{"formula": "Ca5Pd4In", "sg": "No. 123", "xc": "r2SCAN meta-GGA", "interband ε2 (3 eV)": 4.5, "interband ε2 (5 eV)": 3.9}
{"formula": "CaMg2Zn6", "sg": "No. 71", "xc": "r2SCAN meta-GGA", "interband ε2 (3 eV)": 8.9, "interband ε2 (5 eV)": 3.1}
{"formula": "FeNiPd", "sg": "No. 107", "xc": "r2SCAN meta-GGA", "interband ε2 (0.5 eV)": 37, "interband ε2 (0.75 eV)": 36, "interband ε2 (1 eV)": 41, "interband ε2 (1.25 eV)": 40, "interband ε2 (1.5 eV)": 30, "interband ε2 (2 eV)": 23}
{"formula": "Sc2MgAg3", "sg": "No. 123", "xc": "r2SCAN meta-GGA", "interband ε2 (3 eV)": 8.5, "interband ε2 (5 eV)": 5.5}
{"formula": "TiNiRuIr", "sg": "No. 47", "xc": "r2SCAN meta-GGA", "interband ε2 (0.5 eV)": 58, "interband ε2 (0.75 eV)": 46, "interband ε2 (1 eV)": 43, "interband ε2 (1.25 eV)": 40, "interband ε2 (1.5 eV)": 38, "interband ε2 (2 eV)": 43}
{"formula": "Zr3Au2Al4", "sg": "C2/m", "xc": "r2SCAN meta-GGA", "interband ε2 (3 eV)": 13, "interband ε2 (5 eV)": 12}
{"formula": "VRu3", "sg": "Pmm2", "xc": "r2SCAN meta-GGA", "interband ε2 (3 eV)": 30, "interband ε2 (5 eV)": 11}
{"formula": "ZrSiS", "sg": "No. 129", "xc": "r2SCAN meta-GGA", "interband ε2 (3 eV)": 12, "interband ε2 (5 eV)": 12}